Calculations on ReRuFeAl (space group F-43m) with PBEsol yield a bulk modulus B0 of 262 GPa.
Calculations on Mg4NiRhPd2Sb4 (space group I222) with PET-OMat-S (machine-learned potential) yield a bulk modulus B0 of 72 GPa.
Calculations on TaPt2Al5 (space group I4/mmm, tetragonal) with PBEsol yield a bulk modulus B0 of 150 GPa.
With PBEsol, we obtain for CoPt4Ni2Cu (space group P4mm, tetragonal) a bulk modulus B0 of 246 GPa.
With r²SCAN, we obtain for YInOTe2 (space group P4/nmm) a bulk modulus B0 of 39 GPa.
Calculations on SiP (space group R-3m, rhombohedral) with r2SCAN+D3(BJ) yield a bulk modulus B0 of 45 GPa.
Calculations on TiNiGe (space group P4/nmm) with MACE-MPA-0 (machine-learned potential) yield a bulk modulus B0 of 145 GPa.
With SevenNet-l3i5 (machine-learned potential), we obtain for GaAl4P2As3 (space group R3m, rhombohedral) a bulk modulus B0 of 71 GPa.
With PBEsol, we obtain for Hg4SSe3 (space group P3m1) a bulk modulus B0 of 53 GPa.
With HSE06, we obtain for Ac2SH4 (space group R-3m) a bulk modulus B0 of 68 GPa.
Calculations on NbMo (space group C2/m, monoclinic) with r²SCAN yield a bulk modulus B0 of 221 GPa.
With PBEsol, we obtain for Cu2HgSiSeS2Te (space group Cm, monoclinic) a bulk modulus B0 of 69 GPa.